Relaxed structures from a DFT study of these cases:
- bis(ethylcyclopentadienyl)ruthenium adsorbed on a full inhibitor layer of bis(dimethylamino)dimethylsilane (bound by SiMe2(NMe2)2 + H* → SiC4H12N* + C2H7N; 2.0 per nm²) on amorphous MoO3 with 4.1 OH per nm² (a model of molybdenum's native oxide)
- the reaction Ru(EtCp)2 → C14H17Ru* + H* (by C-H scission; Ru(EtCp)2 = bis(ethylcyclopentadienyl)ruthenium) at a full inhibitor layer of bis(dimethylamino)dimethylsilane (bound by SiMe2(NMe2)2 + H* → SiC4H12N* + C2H7N; 2.0 per nm²) on amorphous MoO3 with 4.1 OH per nm² (a model of molybdenum's native oxide)
- the reaction O-[C4H12NSi]* + Ru(EtCp)2 → O-Ru(EtCp)* + [C4H12NSi]EtCp (Ru(EtCp)2 = bis(ethylcyclopentadienyl)ruthenium) at a full inhibitor layer of bis(dimethylamino)dimethylsilane (bound by SiMe2(NMe2)2 + H* → SiC4H12N* + C2H7N; 2.0 per nm²) on amorphous MoO3 with 4.1 OH per nm² (a model of molybdenum's native oxide)
- the reaction O-H* + Ru(EtCp)2 → O-Ru(EtCp)* + EtCpH (Ru(EtCp)2 = bis(ethylcyclopentadienyl)ruthenium) at a full inhibitor layer of bis(dimethylamino)dimethylsilane (bound by SiMe2(NMe2)2 + H* → SiC4H12N* + C2H7N; 2.0 per nm²) on amorphous MoO3 with 4.1 OH per nm² (a model of molybdenum's native oxide)
- bis(ethylcyclopentadienyl)ruthenium adsorbed on a full inhibitor layer of bis(dimethylamino)dimethylsilane (bound by SiMe2(NMe2)2 + H* → SiC4H12N* + C2H7N; 2.0 per nm²), less one molecule per cell, on amorphous MoO3 with 4.1 OH per nm² (a model of molybdenum's native oxide)
- the reaction Ru(EtCp)2 → C14H17Ru* + H* (by C-H scission; Ru(EtCp)2 = bis(ethylcyclopentadienyl)ruthenium) at a full inhibitor layer of bis(dimethylamino)dimethylsilane (bound by SiMe2(NMe2)2 + H* → SiC4H12N* + C2H7N; 2.0 per nm²), less one molecule per cell, on amorphous MoO3 with 4.1 OH per nm² (a model of molybdenum's native oxide)
- the reaction O-H* + Ru(EtCp)2 → O-Ru(EtCp)* + EtCpH (Ru(EtCp)2 = bis(ethylcyclopentadienyl)ruthenium) at a full inhibitor layer of bis(dimethylamino)dimethylsilane (bound by SiMe2(NMe2)2 + H* → SiC4H12N* + C2H7N; 2.0 per nm²), less one molecule per cell, on amorphous MoO3 with 4.1 OH per nm² (a model of molybdenum's native oxide)
- the reaction O-[C4H12NSi]* + Ru(EtCp)2 → O-Ru(EtCp)* + [C4H12NSi]EtCp (Ru(EtCp)2 = bis(ethylcyclopentadienyl)ruthenium) at a full inhibitor layer of bis(dimethylamino)dimethylsilane (bound by SiMe2(NMe2)2 + H* → SiC4H12N* + C2H7N; 2.0 per nm²), less one molecule per cell, on amorphous MoO3 with 4.1 OH per nm² (a model of molybdenum's native oxide)

They can include metastable forms and reference structures, such as a clean host or a free molecule. Learned potentials proposed many of the starting structures, and made any amorphous part.

A slab (C15H36Mo24N2O75RuSi2), relaxed in r2SCAN+rVV10 with the first 43 atoms held:
155
Lattice="13 0 0 -6.5 11.2583 0 0 0 32.5" pbc="T T F"
O -2.151 4.494 6
O -0.95 9.185 7.229
O 8.567 1.091 7.396
Mo -2.117 4.834 7.626
O -1.539 6.527 7.747
O 6.435 5.624 7.984
O 9.152 5.327 8.115
O -0.499 4.087 8.322
O 10.257 3.019 8.43
O 5.813 8.746 8.506
O 2.169 2.164 8.592
O 3.189 4.625 8.637
Mo -1.074 8.255 8.609
O 0.763 7.199 8.722
Mo 8.963 1.84 8.828
O 2.924 8.847 8.979
O 7.749 3.328 9.081
Mo 7.602 5.463 9.164
O -2.623 8.65 9.317
O 4.824 2.537 9.488
Mo 2.947 3.269 9.6
O 0.022 9.267 9.84
O 9.829 0.616 9.915
O -0.38 1.605 9.937
O 7.693 7.056 9.885
Mo 1.635 8.255 9.87
Mo -0.291 3.282 9.985
O -5.095 9.765 10.029
O 7.378 1.193 10.089
Mo 6.277 8.704 10.109
O -2.503 11.09 10.23
Mo 6.331 2.698 10.397
O 1.331 3.843 10.587
O 6.424 4.612 10.554
O -1.199 6.78 10.633
O 5.244 7.024 10.683
O 5.21 9.742 10.908
Mo -3.538 9.984 10.949
O 9.081 5.018 10.977
O -1.529 3.874 11.064
O 2.178 7.141 11.236
O 3.85 4.557 11.278
O 2.118 9.838 11.312
O 3.033 2.06 11.453
Mo 9.063 0.246 11.63
O 9.103 2.437 11.664
Mo 4.888 5.776 11.898
O -2.742 8.559 11.915
O 5.994 2.394 12.072
Mo 9.669 4.029 12.273
Mo -1.536 7.206 12.263
O 7.163 8.362 12.415
O -4.081 10.902 12.36
O 10.38 0.173 12.651
O 0.129 7.711 12.79
O 7.634 0.542 12.899
O -2.131 5.686 12.912
O 6.124 5.126 13.033
Mo 2.739 1.694 13.128
O 0.858 2.055 13.051
O 3.905 6.696 13.094
Mo 1.952 7.104 13.218
O 11.057 3.063 13.513
O 4.548 0.737 13.558
O 8.557 4.346 13.584
Mo 6.268 1.191 13.902
O 3.333 3.067 13.9
O 1.512 5.632 13.9
Mo 7.149 8.396 14.148
Mo -0.539 2.275 14.27
O -2.071 7.959 14.277
O 2.193 8.274 14.457
O 6.553 2.822 14.692
O 7.207 6.725 14.741
O 5.72 9.248 14.749
O 11.999 0.713 14.925
Mo 6.79 4.72 14.856
O -4.405 9.164 14.868
O 2.178 0.758 14.966
H 2.855 9.57 15.023
H -2.201 10.841 14.977
O 6.482 0.08 15.264
O 3.318 10.374 15.413
O -0.011 3.234 15.552
O 5.333 5.048 15.602
Mo -2.584 8.264 15.908
O -2.362 10.461 15.865
O 8 4.726 16.256
Mo 4.91 10.441 16.303
Mo -4.354 11.012 16.443
H 4.001 3.254 16.532
O -3.35 6.79 16.464
O -1.024 8.368 16.708
O -6.087 10.646 16.7
H 2.834 5.259 16.864
Ru -0.323 10.358 16.949
H 8.401 0.762 17.329
O 4.791 9.096 17.309
H 5.526 3.057 17.384
O -3.748 9.283 17.359
O 11.032 0.539 17.476
C 4.454 3.22 17.529
O 2.515 0.8 17.714
H -4.46 8.685 17.734
Mo 8.249 5.836 17.844
H 2.251 9.383 17.77
C 7.741 0.13 17.905
C 2.938 5.068 17.939
H 4.021 2.36 18.05
H -0.582 3.234 18.094
O 7.674 7.448 18.097
C 1.423 9.985 18.114
H 2.111 4.411 18.239
N 4.23 4.473 18.222
H 0.65 1.994 18.281
C 6.492 0.516 18.494
H 6.077 1.51 18.514
H 2.829 6.016 18.465
C -0.238 2.426 18.743
O 6.875 4.916 18.684
H 9.482 2.732 18.758
O 9.578 5.501 18.834
C 0.301 9.53 18.878
Si 11.393 1.214 18.998
H 4.904 7.413 19.007
H 0.094 8.497 19.116
C -0.598 10.601 19.111
H -2.705 10.318 19.154
Si 5.357 5.013 19.381
H 6.679 9.684 19.494
H 0.883 0.05 19.607
C 9.842 2.072 19.55
H 0.05 2.857 19.705
H 9.028 1.403 19.829
C 4.991 6.759 19.877
C -1.894 10.511 19.859
H 4.12 1.36 20.024
C 6.66 10.627 20.058
N 5.333 11.223 20.076
H 4.264 9.395 20.191
H 10.07 2.706 20.41
H 4.064 6.816 20.454
H 5.795 7.147 20.506
H -1.844 9.632 20.508
H 5.953 2.937 20.594
C 4.281 0.499 20.673
C 4.352 10.358 20.707
H 3.37 10.831 20.722
C 5.548 3.912 20.873
H -6.012 10.412 21.083
H 3.363 0.345 21.241
H 5.079 0.743 21.377
H 4.598 3.747 21.387
H 6.248 4.36 21.584
H 4.64 10.153 21.746

A slab (C22H46Mo24N2O75RuSi2), relaxed in r2SCAN+rVV10 with the first 43 atoms held:
172
Lattice="13 0 0 -6.5 11.2583 0 0 0 32.5" pbc="T T F"
O -2.151 4.494 6
O -0.95 9.185 7.229
O 8.567 1.091 7.396
Mo -2.117 4.834 7.626
O -1.539 6.527 7.747
O 6.435 5.624 7.984
O 9.152 5.327 8.115
O -0.499 4.087 8.322
O 10.257 3.019 8.43
O 5.813 8.746 8.506
O 2.169 2.164 8.592
O 3.189 4.625 8.637
Mo -1.074 8.255 8.609
O 0.763 7.199 8.722
Mo 8.963 1.84 8.828
O 2.924 8.847 8.979
O 7.749 3.328 9.081
Mo 7.602 5.463 9.164
O -2.623 8.65 9.317
O 4.824 2.537 9.488
Mo 2.947 3.269 9.6
O 0.022 9.267 9.84
O 9.829 0.616 9.915
O -0.38 1.605 9.937
O 7.693 7.056 9.885
Mo 1.635 8.255 9.87
Mo -0.291 3.282 9.985
O -5.095 9.765 10.029
O 7.378 1.193 10.089
Mo 6.277 8.704 10.109
O -2.503 11.09 10.23
Mo 6.331 2.698 10.397
O 1.331 3.843 10.587
O 6.424 4.612 10.554
O -1.199 6.78 10.633
O 5.244 7.024 10.683
O 5.21 9.742 10.908
Mo -3.538 9.984 10.949
O 9.081 5.018 10.977
O -1.529 3.874 11.064
O 2.178 7.141 11.236
O 3.85 4.557 11.278
O 2.118 9.838 11.312
O 3.029 2.061 11.482
Mo 9.027 0.253 11.625
O 9.069 2.454 11.709
Mo 4.896 5.768 11.884
O -2.738 8.567 11.949
O 5.978 2.444 12.058
Mo 9.655 4.044 12.298
Mo -1.51 7.238 12.254
O 7.219 8.249 12.345
O -4.077 10.898 12.359
O 10.325 0.198 12.671
O 0.176 7.737 12.731
O 7.546 0.517 12.852
O -2.143 5.763 12.953
O 0.867 2.058 13.12
O 6.106 5.104 13.067
O 3.914 6.683 13.081
Mo 2.748 1.691 13.16
Mo 1.958 7.108 13.202
O 11.064 3.09 13.522
O 4.586 0.732 13.616
O 8.57 4.402 13.615
O 3.348 3.063 13.926
O 1.495 5.646 13.898
Mo 6.299 1.184 13.992
Mo 7.181 8.365 14.077
Mo -0.543 2.317 14.323
O -1.763 8.141 14.319
O 2.21 8.29 14.423
O 6.57 2.866 14.648
O 5.808 9.351 14.565
O 7.063 6.724 14.8
O -4.323 9.026 14.759
Mo 6.687 4.778 14.883
O 2.205 0.706 14.954
O 11.996 0.788 15.041
H 2.928 9.56 14.961
H -2.169 10.746 14.954
O 6.606 0.25 15.355
O 3.405 10.345 15.366
O -0.029 3.327 15.576
O 5.228 4.94 15.67
O -2.392 10.353 15.821
Mo -2.45 8.268 15.894
O -3.308 6.776 16.094
H 2.129 6.083 16.228
O 7.875 4.702 16.332
Mo 4.982 10.325 16.278
Mo -4.29 10.941 16.418
O -6.024 10.521 16.636
H 2.662 7.642 16.889
O -1.029 8.019 16.998
H 1.434 9.727 16.951
C 2.352 6.633 17.149
O 4.913 8.845 17.074
H -1.786 5.649 17.29
O -3.705 9.163 17.325
H 3.694 3.621 17.414
H 0.546 4.698 17.54
O 11.087 0.238 17.611
H 3.194 6.13 17.637
O 2.515 0.738 17.687
H 6.355 3.278 17.727
H -4.332 8.524 17.734
Mo 8.808 5.428 17.802
O -2.322 5.16 17.929
N 1.2 6.65 18.044
C 1.116 9.58 17.983
Si 0.178 8.003 18.209
H 0.486 10.434 18.246
C 4.187 3.208 18.282
O 8.207 6.945 18.336
H -0.887 2.95 18.392
C 5.59 3.02 18.442
C 0.813 5.298 18.419
H 0.479 1.842 18.51
H 2.005 9.59 18.62
H 5.323 6.983 18.718
H 1.656 4.801 18.913
C -0.439 2.164 19.005
O 8.39 4.364 19.044
H -0.033 5.303 19.105
Si 11.344 0.786 19.201
H 9.344 2.196 19.211
H 6.791 9.329 19.413
C 3.553 2.735 19.468
H -5.569 10.983 19.513
H 8.921 0.54 19.64
H 2.49 2.711 19.649
C 5.818 2.437 19.725
C 5.144 6.533 19.684
C 9.669 1.323 19.779
H 2.909 6.56 19.84
C -0.81 7.925 19.777
H -1.516 8.76 19.799
H -1.39 7.003 19.855
H -0.181 2.595 19.976
Ru 4.862 4.389 20.001
C 6.788 10.254 20.007
H 6.788 2.207 20.14
N 5.444 10.783 20.179
C 3.863 6.306 20.282
H 4.408 8.934 20.335
C 4.552 2.246 20.367
H 7.203 6.096 20.431
C 6.139 6.08 20.598
H -0.166 8 20.657
H 9.687 1.606 20.834
C 4.572 9.863 20.89
H -5.773 10.019 20.984
H 3.605 10.326 21.088
H 1.727 4.142 21.361
H 1.256 5.837 21.415
H 4.056 0.52 21.482
C 4.064 5.7 21.567
C 4.285 1.576 21.677
C 5.477 5.559 21.748
H 5.02 9.593 21.854
C 1.658 5.015 22.011
H 3.375 2.004 22.111
H 6.331 1.181 22.287
H 5.956 5.139 22.62
C 3.023 5.364 22.589
C 5.433 1.667 22.673
H 0.942 4.8 22.806
H 5.682 2.709 22.877
H 3.392 4.538 23.204
H 2.919 6.221 23.267
H 5.172 1.181 23.614

A slab (C22H46Mo24N2O75RuSi2), relaxed in r2SCAN+rVV10 with the first 43 atoms held:
172
Lattice="13 0 0 -6.5 11.2583 0 0 0 32.5" pbc="T T F"
O -2.151 4.494 6
O -0.95 9.185 7.229
O 8.567 1.091 7.396
Mo -2.117 4.834 7.626
O -1.539 6.527 7.747
O 6.435 5.624 7.984
O 9.152 5.327 8.115
O -0.499 4.087 8.322
O 10.257 3.019 8.43
O 5.813 8.746 8.506
O 2.169 2.164 8.592
O 3.189 4.625 8.637
Mo -1.074 8.255 8.609
O 0.763 7.199 8.722
Mo 8.963 1.84 8.828
O 2.924 8.847 8.979
O 7.749 3.328 9.081
Mo 7.602 5.463 9.164
O -2.623 8.65 9.317
O 4.824 2.537 9.488
Mo 2.947 3.269 9.6
O 0.022 9.267 9.84
O 9.829 0.616 9.915
O -0.38 1.605 9.937
O 7.693 7.056 9.885
Mo 1.635 8.255 9.87
Mo -0.291 3.282 9.985
O -5.095 9.765 10.029
O 7.378 1.193 10.089
Mo 6.277 8.704 10.109
O -2.503 11.09 10.23
Mo 6.331 2.698 10.397
O 1.331 3.843 10.587
O 6.424 4.612 10.554
O -1.199 6.78 10.633
O 5.244 7.024 10.683
O 5.21 9.742 10.908
Mo -3.538 9.984 10.949
O 9.081 5.018 10.977
O -1.529 3.874 11.064
O 2.178 7.141 11.236
O 3.85 4.557 11.278
O 2.118 9.838 11.312
O 3.033 2.061 11.485
Mo 9.028 0.253 11.627
O 9.075 2.454 11.708
Mo 4.895 5.769 11.885
O -2.737 8.568 11.952
O 5.977 2.439 12.056
Mo 9.656 4.045 12.297
Mo -1.509 7.238 12.253
O 7.227 8.249 12.354
O -4.077 10.896 12.361
O 10.328 0.197 12.67
O 0.176 7.74 12.731
O 7.554 0.521 12.856
O -2.14 5.763 12.955
O 0.868 2.039 13.121
O 6.106 5.111 13.059
O 3.91 6.685 13.085
Mo 2.758 1.691 13.163
Mo 1.961 7.111 13.2
O 11.072 3.086 13.523
O 4.576 0.743 13.629
O 8.573 4.405 13.615
O 3.332 3.071 13.934
O 1.491 5.652 13.898
Mo 6.303 1.182 14
Mo 7.187 8.366 14.085
Mo -0.539 2.306 14.32
O -1.764 8.141 14.325
O 2.205 8.297 14.422
O 5.81 9.353 14.57
O 6.576 2.848 14.653
O 7.072 6.731 14.817
O -4.317 9.028 14.77
Mo 6.685 4.788 14.882
O 2.204 0.712 14.972
O 11.992 0.778 15.043
H 2.914 9.551 14.953
H -2.168 10.758 14.972
O 6.601 0.23 15.355
O 3.401 10.333 15.363
O -0.019 3.315 15.574
O 5.234 4.928 15.685
O -2.395 10.359 15.835
Mo -2.452 8.271 15.898
O -3.3 6.777 16.109
H 2.086 6.138 16.199
Mo 4.978 10.322 16.267
O 7.891 4.676 16.355
Mo -4.294 10.941 16.428
O -6.027 10.517 16.646
H 2.669 7.662 16.903
O -1.026 8.038 17.006
H 1.438 9.752 16.97
C 2.336 6.652 17.133
O 4.915 8.846 17.075
H 3.72 3.632 17.349
H -1.837 5.622 17.305
O -3.712 9.16 17.333
H 0.493 4.752 17.472
O 11.077 0.239 17.602
H 3.174 6.113 17.588
O 2.516 0.735 17.703
H 6.372 3.267 17.673
H -4.35 8.516 17.718
Mo 8.761 5.432 17.815
O -2.367 5.172 17.978
N 1.2 6.667 18.049
C 1.121 9.596 18.002
C 4.205 3.211 18.217
Si 0.173 8.022 18.211
O 8.134 6.964 18.294
H 0.493 10.45 18.27
H -0.878 2.957 18.358
C 5.602 3.01 18.383
C 0.777 5.313 18.371
H 0.48 1.841 18.485
H 2.01 9.598 18.638
H 5.268 7.016 18.671
H 1.607 4.771 18.84
C -0.436 2.173 18.977
O 8.317 4.407 19.09
H -0.065 5.311 19.062
Si 11.339 0.802 19.177
H 9.35 2.229 19.182
C 3.566 2.743 19.402
H 6.779 9.341 19.438
H -5.581 10.993 19.501
H 8.916 0.578 19.623
H 2.501 2.742 19.581
C 5.102 6.558 19.635
C 5.82 2.422 19.67
C 9.669 1.357 19.757
H 2.87 6.496 19.78
C -0.807 7.937 19.786
H -1.517 8.768 19.81
H -0.178 2.609 19.947
Ru 4.895 4.392 19.947
H -1.383 7.013 19.862
C 6.777 10.276 20.014
H 6.786 2.186 20.09
C 3.831 6.279 20.229
N 5.434 10.81 20.177
C 4.551 2.237 20.304
H 7.17 6.192 20.381
H 4.417 8.955 20.369
C 6.107 6.148 20.557
H -0.161 8.015 20.663
H 9.69 1.648 20.81
C 4.562 9.903 20.901
H -5.78 10.063 20.995
H 3.585 10.358 21.068
H 1.724 4.092 21.296
H 4.039 0.515 21.407
H 1.238 5.781 21.383
C 4.049 5.68 21.514
C 4.272 1.567 21.611
C 5.467 5.592 21.7
H 4.995 9.666 21.88
H 3.361 1.997 22.038
C 1.654 4.954 21.961
H 6.311 1.155 22.233
C 3.02 5.307 22.535
C 5.415 1.649 22.613
H 5.96 5.19 22.573
H 5.672 2.69 22.819
H 0.949 4.716 22.758
H 3.404 4.475 23.134
H 2.912 6.152 23.227
H 5.144 1.166 23.552

A slab (C8H28Mo24N2O75Si2), relaxed in r2SCAN+rVV10 with the first 43 atoms held:
139
Lattice="13 0 0 -6.5 11.2583 0 0 0 30" pbc="T T F"
O -2.151 4.494 6
O -0.95 9.185 7.229
O 8.567 1.091 7.396
Mo -2.117 4.834 7.626
O -1.539 6.527 7.747
O 6.435 5.624 7.984
O 9.152 5.327 8.115
O -0.499 4.087 8.322
O 10.257 3.019 8.43
O 5.813 8.746 8.506
O 2.169 2.164 8.592
O 3.189 4.625 8.637
Mo -1.074 8.255 8.609
O 0.763 7.199 8.722
Mo 8.963 1.84 8.828
O 2.924 8.847 8.979
O 7.749 3.328 9.081
Mo 7.602 5.463 9.164
O -2.623 8.65 9.317
O 4.824 2.537 9.488
Mo 2.947 3.269 9.6
O 0.022 9.267 9.84
O 9.829 0.616 9.915
O -0.38 1.605 9.937
O 7.693 7.056 9.885
Mo 1.635 8.255 9.87
Mo -0.291 3.282 9.985
O -5.095 9.765 10.029
O 7.378 1.193 10.089
Mo 6.277 8.704 10.109
O -2.503 11.09 10.23
Mo 6.331 2.698 10.397
O 1.331 3.843 10.587
O 6.424 4.612 10.554
O -1.199 6.78 10.633
O 5.244 7.024 10.683
O 5.21 9.742 10.908
Mo -3.538 9.984 10.949
O 9.081 5.018 10.977
O -1.529 3.874 11.064
O 2.178 7.141 11.236
O 3.85 4.557 11.278
O 2.118 9.838 11.312
O 3.036 2.057 11.461
Mo 9.029 0.253 11.621
O 9.069 2.447 11.704
Mo 4.897 5.766 11.883
O -2.72 8.582 11.963
O 5.979 2.447 12.059
Mo 9.653 4.039 12.295
Mo -1.516 7.23 12.257
O 7.225 8.272 12.341
O -4.081 10.906 12.352
O 10.326 0.197 12.666
O 7.539 0.508 12.847
O 0.167 7.721 12.756
O -2.154 5.752 12.94
Mo 2.75 1.703 13.144
O 0.883 2.112 13.092
O 6.098 5.087 13.07
O 3.917 6.681 13.077
Mo 1.951 7.085 13.206
O 11.065 3.111 13.521
O 4.593 0.714 13.594
O 8.559 4.39 13.604
O 3.39 3.064 13.895
O 1.509 5.607 13.879
Mo 6.293 1.175 13.979
Mo 7.19 8.362 14.077
Mo -0.532 2.329 14.3
O -1.819 8.057 14.371
O 2.208 8.241 14.45
O 6.563 2.868 14.646
O 5.819 9.337 14.593
O 7.068 6.711 14.762
O -4.328 9.019 14.777
O 2.207 0.731 14.918
O 12.008 0.772 14.946
Mo 6.693 4.756 14.882
H -2.196 10.74 14.938
H 2.931 9.524 14.955
O 3.406 10.327 15.324
O 6.603 0.258 15.351
O -0.029 3.284 15.596
O 5.244 4.958 15.678
O -2.413 10.374 15.817
Mo -2.478 8.284 15.948
Mo 4.975 10.373 16.249
O 7.902 4.741 16.276
O -3.356 6.822 16.273
H 2.17 6.021 16.399
Mo -4.288 11.019 16.425
O -6.027 10.622 16.637
H 1.471 9.744 16.874
H 2.665 7.63 16.957
O -1.041 8.161 17.026
O 4.919 8.949 17.136
C 2.341 6.645 17.285
O -3.753 9.247 17.353
O 11.055 0.36 17.509
O 2.548 0.857 17.65
H 0.376 4.807 17.696
H -4.453 8.658 17.707
Mo 8.536 5.617 17.859
H 3.159 6.193 17.857
C 1.174 9.652 17.919
N 1.145 6.734 18.112
O 7.777 7.106 18.214
Si 0.176 8.125 18.225
H 0.586 10.54 18.159
H -0.827 2.937 18.37
O -2.644 5.529 18.401
C 0.692 5.424 18.544
H 2.078 9.649 18.532
H 0.506 1.838 18.645
C -0.456 2.163 19.046
O 7.918 4.532 18.995
Si 11.295 0.801 19.133
H 9.307 2.245 19.129
H -2.467 4.88 19.093
H 1.504 4.897 19.058
H -0.143 5.518 19.238
H 6.801 9.347 19.354
H 8.858 0.614 19.582
H -5.625 11.015 19.557
C 9.629 1.376 19.707
C -0.806 8.173 19.798
H -1.391 9.095 19.821
H -1.509 7.341 19.859
H -0.28 2.606 20.029
H 4.44 8.806 19.991
C 6.718 10.251 19.971
N 5.344 10.723 20.036
C 4.451 9.721 20.595
H -0.162 8.153 20.679
H 3.433 10.103 20.664
H 9.655 1.665 20.76
H 7.078 10.003 20.976
H 4.776 9.452 21.607

A slab (C22H46Mo24N2O75RuSi2), relaxed in r2SCAN+rVV10 with the first 43 atoms held:
172
Lattice="13 0 0 -6.5 11.2583 0 0 0 32.5" pbc="T T F"
O -2.151 4.494 6
O -0.95 9.185 7.229
O 8.567 1.091 7.396
Mo -2.117 4.834 7.626
O -1.539 6.527 7.747
O 6.435 5.624 7.984
O 9.152 5.327 8.115
O -0.499 4.087 8.322
O 10.257 3.019 8.43
O 5.813 8.746 8.506
O 2.169 2.164 8.592
O 3.189 4.625 8.637
Mo -1.074 8.255 8.609
O 0.763 7.199 8.722
Mo 8.963 1.84 8.828
O 2.924 8.847 8.979
O 7.749 3.328 9.081
Mo 7.602 5.463 9.164
O -2.623 8.65 9.317
O 4.824 2.537 9.488
Mo 2.947 3.269 9.6
O 0.022 9.267 9.84
O 9.829 0.616 9.915
O -0.38 1.605 9.937
O 7.693 7.056 9.885
Mo 1.635 8.255 9.87
Mo -0.291 3.282 9.985
O -5.095 9.765 10.029
O 7.378 1.193 10.089
Mo 6.277 8.704 10.109
O -2.503 11.09 10.23
Mo 6.331 2.698 10.397
O 1.331 3.843 10.587
O 6.424 4.612 10.554
O -1.199 6.78 10.633
O 5.244 7.024 10.683
O 5.21 9.742 10.908
Mo -3.538 9.984 10.949
O 9.081 5.018 10.977
O -1.529 3.874 11.064
O 2.178 7.141 11.236
O 3.85 4.557 11.278
O 2.118 9.838 11.312
O 3.01 2.058 11.476
Mo 9.023 0.254 11.622
O 9.069 2.452 11.706
Mo 4.9 5.766 11.884
O -2.701 8.592 11.967
O 5.976 2.442 12.057
Mo 9.658 4.043 12.293
Mo -1.51 7.228 12.261
O 7.26 8.265 12.303
O -4.084 10.897 12.357
O 10.321 0.203 12.667
O 7.53 0.503 12.848
O 0.167 7.708 12.772
O -2.15 5.742 12.937
O 6.118 5.104 13.04
O 0.818 2.021 13.096
O 3.927 6.695 13.082
Mo 2.705 1.69 13.152
Mo 1.966 7.063 13.202
O 11.049 3.092 13.532
O 4.571 0.75 13.611
O 8.562 4.404 13.604
O 1.527 5.557 13.805
O 3.298 3.061 13.923
Mo 6.284 1.18 13.98
Mo 7.181 8.384 14.034
Mo -0.577 2.276 14.325
O -1.85 8.031 14.402
O 2.188 8.181 14.492
O 5.81 9.399 14.478
O 6.587 2.865 14.633
O 7.042 6.746 14.741
O -4.345 9.036 14.755
O 2.155 0.721 14.933
Mo 6.745 4.771 14.869
H 2.863 9.505 14.989
H -2.244 10.77 14.95
O 11.9 0.774 15.062
O 3.357 10.315 15.322
O 6.587 0.267 15.361
O -0.02 3.26 15.576
O 5.268 4.942 15.638
O -2.461 10.397 15.826
H 0.529 5.804 16.019
Mo -2.57 8.296 15.953
Mo 4.946 10.231 16.216
O 7.897 4.766 16.267
O -3.475 6.857 16.288
Mo -4.347 11.009 16.44
H 1.863 6.851 16.557
O -6.079 10.555 16.626
C 1.231 6.007 16.834
H 1.862 5.121 16.931
O 4.884 8.686 16.862
H 1.394 9.369 16.986
H 6.124 3.048 17.096
O -1.177 8.194 17.103
O -3.816 9.273 17.347
O 11.044 0 17.683
O 2.448 0.865 17.671
H 4.065 4.505 17.713
H -4.546 8.652 17.672
H -0.931 4.758 17.811
Mo 8.218 5.848 17.916
C 5.853 2.512 17.989
C 1.311 9.094 18.039
H 7.454 0.972 18.101
H 2.835 3.307 18.056
N 0.533 6.273 18.09
O 7.567 7.46 18.061
Si -0.048 7.859 18.31
H 2.277 8.7 18.366
C 6.59 1.443 18.542
C 3.68 3.85 18.497
C -0.194 5.103 18.548
H 1.105 10.01 18.597
H 0.279 1.804 18.697
H 0.513 4.284 18.711
O -3.293 5.725 18.739
C 4.731 2.844 18.821
H -1.26 2.618 18.943
O 7.123 4.873 18.906
Si 11.477 0.229 19.296
C -0.608 1.833 19.334
H 2.439 5.387 19.379
H -0.716 5.306 19.482
H 5.884 8.131 19.593
H 9.183 1.035 19.727
C 3.216 4.684 19.683
H -5.116 9.49 19.651
C 5.938 1.097 19.769
C 4.796 1.95 19.928
C -0.963 8.058 19.911
H 4.309 8.858 19.916
N 5.923 10.212 19.907
H -5.242 11.24 19.864
Ru 6.622 3.15 19.967
H -1.806 7.366 19.958
H -1.365 9.073 19.971
H 4.055 5.252 20.085
C 9.844 0.294 20.18
C 5.367 8.899 20.179
C -5.655 10.283 20.18
H 2.832 10.589 20.16
H -0.301 2.115 20.344
H 6.237 0.307 20.442
H 2.811 4.06 20.485
H 9.542 3.236 20.587
H 4.094 1.913 20.748
H 8.367 5.641 20.75
H -0.316 7.89 20.775
C 8.585 3.477 21.028
H 10.01 0.569 21.225
H 5.668 6.341 21.219
H 5.462 8.651 21.246
H -5.458 10.156 21.255
C 8.198 4.861 21.489
C 7.756 2.542 21.686
H 7.944 1.488 21.819
C 6.737 4.606 21.787
C 6.591 3.252 22.14
C 5.771 5.697 22.097
H 4.785 5.271 22.298
H 8.747 5.153 22.4
H 5.742 2.816 22.647
H 7.177 7.047 23.066
C 6.231 6.548 23.285
H 5.493 7.317 23.514
H 6.372 5.934 24.177
